First-principles data

Q: What does rMS-RPBEl give for AuCl3 (P21/c) (+1.5% biaxial strain in the (001) plane)?
A: The optical absorption threshold at 10 per micron is 1.993 eV, the reflectivity at 589 nm is 26.30 %, the 589 nm refractive index is 2.891, the extinction coefficient k at 589 nm is 0.742, the 193 nm refractive index is 1.627 and the extinction coefficient k at 193 nm is 0.466.

Q: What does DFT-PBEsol give for GaAlSTeSe (P1, triclinic)?
A: The optical absorption threshold at 10 per micron is 2.397 eV, the reflectivity at 589 nm is 30.51 %, the 589 nm refractive index is 3.464, the extinction coefficient k at 589 nm is 0.106, the 193 nm refractive index is 1.643 and the extinction coefficient k at 193 nm is 2.300.

Q: What does DFT-PBEsol give for Pb₆S₂SeTe₃ (C2/m, monoclinic) (+1.5% (001) biaxial strain, out-of-plane dimension fixed)?
A: The optical absorption threshold at 10 per micron is 1.267 eV, the reflectivity at 589 nm is 66.81 %, the 589 nm refractive index is 6.077, the extinction coefficient k at 589 nm is 4.812, the 193 nm refractive index is 1.282 and the extinction coefficient k at 193 nm is 1.494.

In experiments on CrSi2 (P6222), the refractive index is 2.458 (at 400 nm, polycrystalline film).
Task: estimate the DFT-HSE06 result for CrSi2 (Fddd) (+2.25% shear strain between [010] and [100]).
Answer: optical absorption threshold at 10 per micron 1.429 eV, reflectivity at 589 nm 41.73 %, 589 nm refractive index 4.465, extinction coefficient k at 589 nm 0.885, 193 nm refractive index 3.278 and extinction coefficient k at 193 nm 3.533